Calculated properties

compound; functional; remark; activation barrier from the separately adsorbed reactants [eV]
conversion of surface-bound RuCl2(CO)3 and Si(CH3)3 into surface-bound RuCl(CO)3 and SiCl(CH3)3 on Ru(0001); r2SCAN+rVV10//rev-vdW-DF2; "the same calculation in rev-vdW-DF2 missed its lab check; an earlier saddle may be higher"; 1.57